DFT results

r²SCAN+rVV10 predicts that Zr3Se5 [#9] has a heat of formation of -1.59 eV/atom. diffusion Monte Carlo on cohesion (with LDA's fixed nodes, against r²SCAN+rVV10) gives SeI2O6 [#15] a diffusion Monte Carlo correction to the cohesive energy of -0.27 eV/atom. r²SCAN+rVV10 predicts that the AlSI (010) surface [#29] has an IP of 6.61 eV. r²SCAN gives BaNi3Se4 [#7] a net spin moment of 0.00 μB per atom. r²SCAN+rVV10 predicts that VRhBi [#216] has a volume per atom of 19.8 Å3/atom. r²SCAN predicts that ZrNbSe [#129] has a net spin moment of 0.00 μB per atom. r²SCAN+rVV10 gives YNbPd2Se5 [Pmm2] a theoretical density of 6.52 g/cm3, an energy relative to the most stable decomposition products of 104 meV per atom, an energy of cohesion of 4.71 eV/atom and a density of states at the Fermi level of 0.15 per eV per atom. r²SCAN gives the (001) surface of CuHg2AlS4 [I-4] (remark: may be polar) a surface energy of 0.48 J/m^2. r²SCANh gives Li2GeS3 [#9] a reaction energy for hydrolysis to H2S of -0.03 eV per H₂O. PBEsol+DMFT at 600 K with a fixed double counting, paramagnetic predicts that V3Co3GaGe2 [P-62m] (double counting: fixed, bands: pbesol, kelvin: 600) has a calculated paramagnetic-phase band gap from dynamical mean-field theory of 0.0 eV, a ratio of the DMFT effective mass to the band mass of 1.90, a DMFT-calculated electronic heat capacity coefficient per f.u. of 78.3 mJ/(mol K²), a largest long-lived local moment along one axis in paramagnetic DMFT of 0.64 μB and a largest unscreened (instantaneous) local moment along one axis within DMFT of 2.03 μB. r²SCAN gives TaNb4Fe4As4 [I4/m] a bulk modulus of 185 GPa. r²SCAN predicts that Cs2ReF6 [#164] has a net spin moment of 0.00 μB per atom. r²SCAN+rVV10 predicts that the Cr2SeSI2 (001) surface [#11] has a surface energy of 0.13 J/m^2. HSE predicts that BaReO3 [#58] has a net spin moment of 0.00 μB per atom. r²SCAN+U predicts that CaYNiF7 [Pnma] (remark: the magnetic order is undecided) has a largest atom-resolved magnetic moment of 1.75 μB, a saturation magnetic polarisation Js of 0.00 T and an energy gain of the FM state over the most stable alternative spin configuration of 0.0 meV per magnetic atom. r²SCAN predicts that Mg2RuO4 [Imma] has a net spin moment of 0.00 μB per atom.